Computed values

We ran PBEsol on HSE06 geometries on a Li–Sc defect pair (Li$_{Al}$–Sc$_{Al}$) in 2H-AlN (charge 0, spin 1, about Cs symmetry, nucleus: Al with 4 N at 1.87 to 1.91 Å, 1.91 Å from the atom with the most spin, mean of 2 alike) (remark: the isotropic part lacks core polarization) and found that its ²⁷Al isotropic hyperfine coupling constant is -8.69 MHz and its axial part b of the aluminum-27 hyperfine interaction (A∥ = A$_{iso}$ + 2b) is 0.66 MHz.
We ran DFT-HSE06 on a C–Ca defect pair (C$_{O}$–Ca$_{Al}$) in alpha-Al$_2$O$_3$ in R-3c (charge -1, spin 1, about C1 symmetry, nucleus: Al with 5 O at 1.86 to 2.01 Å and 1 C at 1.94 Å, 1.94 Å from the atom with the most spin) (remark: the isotropic part lacks core polarization) and found that its ²⁷Al isotropic hyperfine coupling constant is 27.5 MHz and its axial part b of the aluminum-27 hyperfine interaction (A∥ = A$_{iso}$ + 2b) is 5.21 MHz.